* GaN(0001) surface with 3/4 ML NH2 and 1/4 ML NH3 atop Ga, after substitution of Br for 2.9 NH2 per nm², reaction NH2(surface) + 1/2 Br2(g) → Br(surface) + 1/2 N2(g) + H2(g), 1.05 nm² surface cell: RPBE//r2SCAN+rVV10 (remark: not checked against measurements; a rebuilt layer, which a real surface needn't reach; the polar slab has an unscreened field) mean differential reaction energy over the range from zero to this coverage -0.88 eV